DFT results

Formula & Space group & Method & Reflectance (λ = 450 nm) [%] & Reflectance (λ = 550 nm) [%] & Reflectance (λ = 633 nm) [%] & Reflectance (λ = 650 nm) [%] \\
\hline
P$_2$Sc$_6$Se$_3$Sn & C2/m & r2SCAN & 32 & 35 & 39 & 39 \\